amorphous InGaZnO₄ with 6.9 OH/nm², band of the O-H stretch of hydrogen-bonded OH bonded to Al and In (one mode per cell) at the reacting site after the step O-AlCl2* + H2O → O-AlCl(OH)* + HCl (earlier: AlCl3 monomer binds at O-H and loses Cl as HCl), 1.2 nm² per periodic cell / PBEsol (remark: one small patch, and a learned potential made the glass; the product may have lower forms) / average bond length for the stretching mode 1.025 Å
amorphous indium gallium zinc oxide with an atomic ratio of In:Ga:Zn = 1:3:6, O atom (bonded to 2 Ga and 1 Zn at 1.85 to 2.13 Å), defect-free, melt-quenched sample 5 / HSE06 on r²SCAN geometries (remark: such values missed their lab check; a learned potential made the glass) / C_Q (e²qQ/h) of ¹⁷O 4.84 MHz
transition state 2 of the WO₂(OH)-OWO₂OH + H₂PO₄⁻ reaction in aqueous solution (W–O scission, cluster model of WO₃), 3 further explicit waters, etchant at 1 mol/L, a path on which the metal first binds the new group; at this point: W-O forms / B3LYP-D4/C-PCM / length of the W–O bond to the leaving group 1.867 Å / unsigned wavenumber of the imaginary mode 56 cm^-1 / W-O distance (forming bond) 2.819 Å / attack angle relative to the bond to the leaving group 81 °
amorphous indium gallium zinc oxide with an atomic ratio of In:Ga:Zn = 1:1:4, O atom (neighbours Zn at 1.88 Å (which has 3 O), Zn at 1.99 Å (4 O), In at 2.22 Å (5 O), In at 2.39 Å (6 O); 2.98 Å from the defect) at an O vacancy (charge +2; the missing O was bonded to 1 Ga and 2 Zn; nearest metals Zn at 2.1 Å, Zn at 2.3 Å, Ga at 2.9 Å, Zn at 3.1 Å and Zn at 3.2 Å) / LAK with a full core hole on r²SCAN geometries (remark: such values missed their lab check; a learned potential made the glass) / ΔE_onset (O K-edge XAS, relative to the same atom without the defect) 0.00 eV / shift of the intensity-weighted mean energy of the O K-edge absorption vs. the same atom with the defect absent 0.06 eV
h-BN in #194, silicon replacing boron (Si_B), net spin moment: 0 μB for charge +1, 1 μB for charge 0 / r2SCAN (remark: this method missed its lab check) / ε(+1/0) − Ev 2.86 eV / Ec − ε(+1/0) 1.92 eV [observed: BN (hexagonal, P63/mmc): defect level below the conduction band 1.2 eV (film, for Si, donor, measured above 700 K, temperature-dependent resistivity)]
the reaction CoCp(CO)2* → CoCp(CO)* + CO* on Si-terminated CoSi2(111) precovered with 3.4 (Cp) per nm², 1.49 nm² cell / RPBE//rev-vdW-DF2 (remark: the barrier may be far too high, as the path may not begin at the reactant's lowest pose; the layer rearranges into a higher form than its reference, and a lower one may exist; the search may have missed a lower arrangement of the layer) / transition-state energy referenced to the vapor-phase reactant 3.01 eV
bare (100) surface of MgO, ordered monolayer of the sulfonic acid C10H5F17O3S (R-SO3H → RSO3* + H*, R = 1H,1H,2H,2H-perfluorodecyl, H* on a surface anion), 3.25 molecules per square nanometre, with 2 in the computational cell / rev-vdW-DF2 (remark: this kind of calculation missed its lab check; such tilts were far too large) / mean polar angle of the tail axes w.r.t. the surface normal 34.5 °
OH on EtCp-precovered Mo(110) (2.3 EtCp/nm²), slab cell with a surface area of 1.75 nm² / r²SCAN+rVV10//rev-vdW-DF2 (remark: the same calculation in rev-vdW-DF2 missed its lab check on clean surfaces; the clean surface's cell may differ in width) / E_ads − E_ads(clean surface), positive if weaker 0.24 eV